First-principles data

## a-InGaZnO (In:Ga:Zn = 1:1:2), O atom (bonded to 1 Ga and 2 Zn; 2.15 Å from the defect) at interstitial H (charge -1; as a hydroxyl; nearest metals Zn at 2.3 Å, Zn at 2.4 Å, In at 2.5 Å, Zn at 2.8 Å and Zn at 3.1 Å)
r2SCAN results
remark: not checked against measurements; a learned potential made the glass; metals trap two of the electrons, and in HSE06 such forms are almost never as stable as charge +1; without the cell's charged background, about 0.2 eV higher per unit of positive charge; with the core hole its sign may differ
initial-state contribution to the O 1s binding energy shift from the average over O atoms in the defect-free film: -0.26 eV
initial-state ΔBE(O 1s) vs. the same atom without the defect: 0.03 eV

## amorphous In-Ga-Zn oxide (In:Ga:Zn = 3:1:2), O atom (bonded to 2 In and 2 Zn; 3.94 Å from the defect) at interstitial H (charge -1; as H on metal; nearest metals Ga at 1.6 Å, Zn at 2.1 Å, In at 3.1 Å, Zn at 3.2 Å and In at 3.3 Å)
r2SCAN results
remark: not checked against measurements; a learned potential made the glass; usually not the lowest form at this charge; includes a lasting rearrangement of the glass; without the cell's charged background, about 0.2 eV higher per unit of positive charge; with the core hole its sign may differ
initial-state contribution to the O 1s binding energy shift from the average over O atoms in the defect-free film: -0.25 eV
initial-state ΔBE(O 1s) vs. the same atom without the defect: -0.11 eV